DFT results

Q: What does r²SCAN+rVV10 give for Sn3Se5 (P21/m)?
A: The E_f is -0.44 eV per atom.